First-principles data

Task: estimate the PBEsol result for HfCaS3 (P3m1, no. 156) (with the lattice vectors of SrHfS3).
Answer: lowest q = 0 optical phonon frequency ν_opt (minus sign if imaginary) 92.93 cm^-1

Task: estimate the rigid-ion Morse (force field) result for CaZn2O3 (R3) (at 5 GPa).
Answer: cell volume per atom 13.0 Å^3/atom

Q: What does WC give for FeKRb2F6 (Fm-3m, no. 225)?
A: The net magnetization is 0.50 μ_B/atom.

Q: What does PBE+D3(BJ) give for PtHfSe3Te (P3m1, no. 156) (ε_biax = -2% in the (0001) plane)?
A: The cell volume per atom is 23.1 Å^3/atom.

Task: estimate the WC result for GeSi2 (P3m1) (-1% uniaxial strain along [0001]).
Answer: theoretical minimum direct energy gap 1.001 eV

Task: estimate the MACE-MPA-0 (machine-learned potential) result for ordered Cd3As1.5P0.5 (R-3m, no. 166).
Answer: elastic stiffness coefficient c44 14.33 GPa

Task: estimate the r2SCAN result for ordered Sn0.25Ge0.75C (Pm, no. 6).
Answer: cell volume per atom 13.4 Å^3/atom

Task: estimate the MACE-MPA-0 (machine-learned potential) result for ordered Mg0.2Zn0.8O (P63mc, no. 186).
Answer: lowest q = 0 optical phonon frequency ν_opt (minus sign if imaginary) 32.98 cm^-1